Calculations on the gas-phase reaction Al(C2H5)2(dmap) → Al(CH3NCH2CH(CH3)O)(C2H5)2 + CH3 (dmap: 1-dimethylamino-2-propoxide) with a collision-limit estimate on r²SCAN-D4//PBE0-D3(BJ) with Lindemann falloff (remark: not checked against measurements) yield an upper bound on the rate constant as log10(k/s⁻¹), 300 °C, 100 Pa N$_2$ of -5.0.
Calculations on Si on Ni's site in NiSi2 (Fm-3m) with r²SCAN + dilute-defect thermodynamics (remark: not checked against measurements; which defect holds an off-stoichiometry is unsure) yield an apparent activation energy of defect formation at 300 °C in the perfectly stoichiometric compound of 0.74 eV, an E$_f$^eff (300 °C, 0.2 at.% excess Ni) of 2.09 eV and an E$_f$^eff (300 °C, 0.2 at.% excess Si) of -0.13 eV.
With scalar-relativistic r²SCAN, we obtain for an isolated Ti⁰–Xe⁰ atom pair (energies in the center-of-mass system, collision at zero impact parameter, lowest state found) (remark: not checked against measurements; r2SCAN's free Ti atom has a configuration that isn't the lowest in CCSD(T)) a distance of closest approach r$_0$ at E = 1 eV of 2.396 Å, a distance of closest approach r$_0$ at E = 3 eV of 2.130 Å, a distance of closest approach r$_0$ at E = 10 eV of 1.809 Å, a distance of closest approach r$_0$ at E = 30 eV of 1.498 Å and a distance of closest approach r$_0$ at E = 100 eV of 1.159 Å.
Calculations on La$_{\mathrm{Sr}}$ in cubic SrTiO$_3$ (Pm$\bar{3}$m, cubic) with r2SCAN yield a QTAIM charge of the La atom with the defect in the +1 charge state of 2.19 e.
With ωB97M-V/SMD//B3LYP-D4, we obtain for transition state 2 for aqueous-phase rupture of the B–N bond by F⁻ in a B(OH)$_2$-NHSiH$_3$ cluster representing SiBN (3 further explicit waters, etchant at 1 mol/L, associative path; at this point: H transfer) a Wiberg bond index of the B–N bond to the leaving group of 0.67, a partial charge on the central B from IAO population analysis of 0.91 e and an IAO atomic charge on the departing N atom of -0.94 e.
With transition-state theory on rev-vdW-DF2//r²SCAN+rVV10, we obtain for the reaction Ru(chd)(CO)3 → Ru(chd)(CO)2* + CO (Ru(chd)(CO)3 = tricarbonyl(1,3-cyclohexadiene)ruthenium) on amorphous TiO$_2$ with 4.1×10¹⁴ OH/cm² (surface cell area 1.46 nm², p = 10 Pa) (remark: this method missed its lab check on sticking probabilities; a lower path may exist; one patch of a glass that a learned potential made) a log10(r$_{net}$ / s⁻¹) per site at 150 °C, competing reactions neglected of -12.7, a log10(r$_{net}$ / s⁻¹) per site at 250 °C, competing reactions neglected of -10.5, a log10(r$_{net}$ / s⁻¹) per site at 350 °C, competing reactions neglected of -8.9 and a log10(r$_{net}$ / s⁻¹) per site at 450 °C, competing reactions neglected of -7.8.
With transition-state theory on r²SCAN+rVV10, we obtain for TaCl5 adsorbed on a full inhibitor layer of (dimethylamino)trimethylsilane (bound by SiMe3(NMe2) → SiC5H14N* + ½ H2; 2.0 per nm²) on bare Mo(110) surface (1.54 nm² supercell) (remark: not checked against measurements; with estimated vibrations) an activation energy of non-dissociative desorption at 400 °C (Arrhenius) of 1.00 eV, a log10 of the prefactor of molecular desorption in s⁻¹ at 400 °C of 17.6, a 250 °C rate constant for desorption as the intact molecule, as log10(k/s⁻¹) of 8.0, a 400 °C rate constant for desorption as the intact molecule, as log10(k/s⁻¹) of 10.1 and a 550 °C rate constant for desorption as the intact molecule, as log10(k/s⁻¹) of 11.5.
Calculations on polar orthorhombic (Pca21) HfO2 with Si on 6.25% of the cation sites (clamped to the polar phase's (111) plane at +1% biaxial strain, in its own lowest orientation, one quasi-random Hf30Si2O64 cell) with r²SCAN+rVV10 yield a unit-cell volume per cation site of 33.29 Å3 and a mean of the two in-plane normal stresses (positive in tension) of 2.4 GPa.
With ωB97M-V//ωB97X-D3(BJ), we obtain for gaseous MoO2(OiPr)⁻ (anion of: isopropoxodioxomolybdenum) a ground-state multiplicity of 1.
With PBEsol, we obtain for wurtzite GaN alloyed with La at 8.33% of the cation sites (film orientation (0001), 0% biaxial strain, single quasi-random Ga$_{44}$La$_4$N$_{48}$ supercell, mono-domain) (remark: not checked against measurements) a piezoelectric tensor component e$_{33}$ of 0.93 C/m2, a piezoelectric tensor component e$_{31}$ of -0.49 C/m2, a piezoelectric tensor component e$_{15}$ of -0.36 C/m2 and a piezoelectric stress constant e$_{31}$,f of a clamped thin film of -0.78 C/m2.
With HSE06, we obtain for Nb$_{\mathrm{Si}}$ in Si$_2$ON$_2$ (Cmc2$_1$, orthorhombic) (remark: less sure for a partly filled d or f shell; a charge may not be stable; the carriers may be the host's own; the host's gap may be too narrow; this method missed its lab check) a (2−/3−) charge transition level above the VBM of 6.41 eV and a (2−/3−) charge transition level below the CBM of 0.19 eV.
Calculations on the reaction CCCHCHCHCC* + O* → CCCHCCHCC* + OH* on Ru(10-15) with rev-vdW-DF2 yield a C-H separation at the saddle point for the dissociating bond of 1.47 Å, a H–O distance in the transition state, forming bond of 1.18 Å, an absolute value of the transition-state imaginary frequency, frozen slab of 1322 cm^-1, a transition-state net Bader charge of the adsorbate of -2.29 e and a ΔE$_{ZPE}$‡ for the forward reaction of -0.24 eV.
Calculations on gaseous Al(CH3CH(CH2)CH3)2(CH2CHCH2) with PBE0-D3(BJ) yield a shortest Al-C distance from centre to ligand of 1.972 Å, a longest distance from the central Al to a coordinated C of 2.374 Å, an IAO atomic charge at the Al centre of 1.01 e and a q(Al) from Bader analysis, central atom of 2.27 e.
Calculations on CH$_3$NCH$_2$(ads) → CH$_3$NCH(ads) + H(ads) on IrAl(110) with mixed Al/Ir termination with rev-vdW-DF2 (remark: the saddle has no imaginary mode on a rigid slab) yield a C-H separation at the saddle point for the dissociating bond of 1.30 Å, a transition-state net Bader charge of the adsorbate of -0.61 e and a ΔE$_{ZPE}$‡ for the forward reaction of -0.11 eV.
Calculations on polar orthorhombic HfO$_2$ (space group Pca2_1) with 6.25% of the cations replaced by Sc and 3.12% of the anions replaced by F (zero stress, single Hf$_{30}$Sc$_2$O$_{62}$F$_2$ SQS cell, homogeneous polarization switching with polar and spacer layers interchanged) with PBEsol (remark: not checked against measurements) yield a total energy change on polarization reversal with the dopant configuration frozen of 34.4 meV per formula unit and a P$_{sp}$ (half the switching charge along c) of 52.2 μC/cm2.
With r2SCAN, we obtain for MgO (Fm$\bar{3}$m, cubic) (shear plane (111), shear direction [1$\bar{1}$0], remaining stresses zero) (remark: past the first instability in r2SCAN) an elastic strain energy per atom at a shear strain of 17.5% of 95.9 meV per atom, an elastic strain energy per atom at a shear strain of 21% of 130.8 meV per atom, an elastic strain energy per atom at a shear strain of 24.5% of 167.2 meV per atom, an elastic strain energy per atom at a shear strain of 26.2% of 184.9 meV per atom, an elastic strain energy per atom at a shear strain of 28% of 203.8 meV per atom and an elastic strain energy per atom at a shear strain of 31.5% of 239.3 meV per atom.
With ωB97M-V//ωB97X-D3(BJ), we obtain for the gas-phase dissociative electron attachment e⁻ + SiCl(OEt) → SiCl⁻ + OEt (remark: not checked against measurements; a structure keeps a stray imaginary mode) a thermodynamic threshold (T = 0 K) of 3.70 eV.
With B3LYP-D4/C-PCM with no outer waters, we obtain for the aqueous C$_2$H$_2$O$_3$²⁻ ion (singlet; ligand, in any protonation state: glycolate) a zero point energy E$_{ZP}$ of 106.6 kJ/mol.
Calculations on gaseous Rh(PF3) (name: (trifluorophosphine)rhodium) with r²SCAN-D4//ωB97X-D3(BJ) (remark: not checked against measurements) yield a vertical IE of 8.03 eV, an adiabatic ionization energy of 7.77 eV, a vertical electron affinity (VEA) of 1.19 eV, an adiabatic electron affinity E$_{ea}$ of 1.49 eV and an anion VDE of 1.75 eV.
Calculations on an O atom (neighbours In at 2.07 Å (which has 5 O), In at 2.12 Å (6 O), In at 2.14 Å (6 O)) in amorphous mixed oxide of indium, gallium and zinc in the atomic proportions 4:2:3 (undefected host, quenched structure no. 3, broadening width 1 eV, energies corrected to reproduce the experimental peak in ZnO) with LAK with a full core hole on r²SCAN geometries (remark: not checked against measurements; a learned potential made the glass) yield an O K-edge absorption cross section at the 1st of 4 peaks of 1.00 Mb, an oxygen K-edge photoabsorption cross section at peak 2 of 4 of 0.57 Mb, a photoabsorption cross-section σ at the 3rd of 4 O K-edge peaks of 0.53 Mb and a σ$_{abs}$ at the 4th of 4 O K-edge maxima of 0.42 Mb.
With transition-state theory on r²SCAN+rVV10, we obtain for the reaction Si-O + HF → Si-F + H-O of one molecule with one Si-O bond in Zn$_2$SiO$_4$ with an amorphous structure (for a representative 1.63 Å bond between the Si under attack (bound to 4 O) and the leaving-group O (bound to 1 Si and 2 Zn, at 122° and 129° to the bond)) (remark: not checked against measurements; a learned potential made the glass; other bonds change too; may be several orders of magnitude too high; the search is unsure in glasses with a metal; rough, as the saddle's unstable mode wasn't resolved; a higher saddle may lie on the way; no tunnelling or back reaction) a log10(r/s⁻¹) for the per-bond rate r at 25 °C and an equilibrium gas pressure of 1 bar of -17.6.
With transition-state theory on ωB97M-V//r²SCAN+rVV10, we obtain for the reaction Si-H* + BuSH → Si-SBu* + H2 (BuSH = butanethiol) on Si$_{0.5}$Ge$_{0.5}$(100)-(2×1):H (1 H per dimer atom) (surface cell area 1.22 nm², p = 10 Pa) (remark: r2SCAN+rVV10 missed its lab check on sticking probabilities; one random arrangement of the alloy) a log10(r$_{net}$ / s⁻¹) per site at 150 °C, competing reactions neglected of -18.2, a log10(r$_{net}$ / s⁻¹) per site at 250 °C, competing reactions neglected of -14.8, a log10(r$_{net}$ / s⁻¹) per site at 350 °C, competing reactions neglected of -12.5 and a log10(r$_{net}$ / s⁻¹) per site at 450 °C, competing reactions neglected of -10.8.
With HSE06 (relaxed in HSE06), we obtain for Cl_O in amorphous Ga-Zn oxide (Ga:Zn = 1:2) (O site with d(O–Ga) = 1.92 Å and d(O–Zn) = 1.96, 1.99, 2.09 Å in the defect-free cell) (remark: a learned potential made the glass; not checked against measurements; one site in one model; includes a lasting rearrangement of the glass) a reaction energy ΔE for V_O (charge 0) + ½Cl$_2$ → filled site (charge +1) with E$_F$ at the conduction band minimum (negative if favourable) of -1.47 eV and a reaction energy ΔE for V_O (charge +2) + ½Cl$_2$ → filled site (charge +1) with E$_F$ at the conduction band minimum (negative if favourable) of -2.23 eV.
Calculations on an O atom (of a hydroxyl; neighbours Zn at 1.94 Å (which has 4 O), Zn at 2.07 Å (4 O), In at 2.38 Å (6 O); H at 0.973 Å; 0.97 Å from the defect) at interstitial H (charge -1; as a hydroxyl; nearest metals In at 2.4 Å, Zn at 2.5 Å, Zn at 2.6 Å, Zn at 2.8 Å and Zn at 2.9 Å) in a-In-Zn-O (cation ratio In:Zn = 1:3) with r2SCAN (remark: not checked against measurements; a learned potential made the glass; it may ionize in a larger cell; metals trap two of the electrons, and in HSE06 such forms are almost never as stable as charge +1; includes a lasting rearrangement of the glass; without the cell's charged background, about 0.2 eV higher per unit of positive charge; with the core hole its sign may differ) yield an initial-state O 1s core-level binding energy shift relative to the O average in the defect-free film of 0.76 eV and an O 1s BE shift (initial state only, same atom, defective minus pristine) of 0.72 eV.